DFT results

crystal & symmetry & functional & result \\
\hline
ordered Ge$_{0.5}$Si$_{0.5}$O$_{2}$ & P2/c & DFT-PBE & d$_{min}$(Ge–first shell) 1.881 Å; longest Ge bond length in the first coordination shell 1.978 Å \\
TiGe & F-43m & SevenNet-l3i5 (machine-learned potential) & volume 26 Å³ per atom \\